Calculated properties

one H2O molecule on a free-standing h-BN monolayer with a four-atom, N-centred triangular pore, each of the 6 pore-edge atoms saturated by one H, activated complex for permeation | r²SCAN+rVV10 | maximum displacement of the membrane atoms 1.77 Å | sheet deformation energy 0.38 eV | total m_spin 0.00 μ_B
one H2 molecule on free-standing graphene with a four-atom hole (one C and its three neighbours), at the vdW adsorption minimum | r²SCAN+rVV10 | maximum displacement of the membrane atoms 0.00 Å | total m_spin 1 μ_B